First-principles data

- cubic Cs3CrH6 (Fm-3m): DFT (r2SCAN) average spin moment per Cr atom including induced moments 3 μB
- rhombohedral Rb2Na(CO3)2 (R-3m): DFT (r2SCAN) average spin moment per O atom including induced moments 0.17 μB
- AgMgGe2O6 (C2/c): DFT (r2SCAN) average spin moment per Ag atom including induced moments 1 μB
- monoclinic Cs2WBr4F2 (C2/m): r²SCAN+U+rVV10 average spin moment per W atom including induced moments 2 μB
- tetragonal Rb2TcBr5F (I4mm): r²SCAN+rVV10 average spin moment per Tc atom including induced moments 3 μB
- orthorhombic SrIrPt (Imma): DFT (r2SCAN) average spin moment per Ir atom including induced moments 0.14 μB
- monoclinic CsRbMnBr4 (P2_1/m): r²SCAN+U+rVV10 average spin moment per Mn atom including induced moments 5 μB
- monoclinic PbGd2F8 (C2/m): DFT (r2SCAN) average spin moment per Gd atom including induced moments 7 μB
- Cu5Mn2(PO4)4(OH)2 (P-1): r²SCAN+U average spin moment per Mn atom including induced moments 5 μB
- cubic Zn3MnSe4 (P-43m): DFT (r2SCAN) average spin moment per Mn atom including induced moments 5 μB
- monoclinic YSc2 (C2/m): DFT (r2SCAN) average spin moment per Y atom including induced moments 0.78 μB
- AgNiSe2 (R-3m): DFT (r2SCAN) average spin moment per Ni atom including induced moments 0.94 μB
- rhombohedral Mn2GaCr3O8 (R-3m): r²SCAN+U average spin moment per Mn atom including induced moments 5 μB, average spin moment per Cr atom including induced moments 3 μB
- tetragonal PdCrGeO6 (P4_2nm): DFT (r2SCAN) average spin moment per Cr atom including induced moments 2 μB
- rhombohedral FeGa(BO3)2 (R-3): r²SCAN+U average spin moment per Fe atom including induced moments 5 μB
- cubic EuMgNiH4 (P2_13): r²SCAN+U average spin moment per Eu atom including induced moments 7 μB
- monoclinic Na4EuSi2Se6 (C2): r²SCAN+U average spin moment per Eu atom including induced moments 6.98 μB
- orthorhombic iron(III) niobate (Pnc2): DFT (r2SCAN) average spin moment per Fe atom including induced moments 4.87 μB
- rhombohedral CsCo2RhCl8 (R-3): r²SCAN+U+rVV10 average spin moment per Co atom including induced moments 3 μB
- orthorhombic YFeSi3 (Cmmm): DFT (r2SCAN) (remark: With all its spins parallel, the crystal lies 9.0 meV per spin above this order in r2SCAN, which is far less than in the model. So its spins don't follow the model, and none of these values can be relied on) average spin moment per Fe atom including induced moments 1.32 μB
- monoclinic CaCuGe2O6 (C2/c): r²SCAN+U average spin moment per Cu atom including induced moments 1 μB
- tetragonal bismuth ferrite: DFT (r2SCAN) average spin moment per Fe atom including induced moments 4.79 μB
- trigonal GdCu2InO4 (P-3m1): DFT (r2SCAN) average spin moment per Gd atom including induced moments 7 μB
- NiSeCl (Pmmn): DFT (r2SCAN) (remark: With all its spins parallel, the crystal lies 19 meV per spin above this order in r2SCAN+rVV10, which is far less than in the model. So its spins don't follow the model, and none of these values can be relied on) average spin moment per Ni atom including induced moments 0.40 μB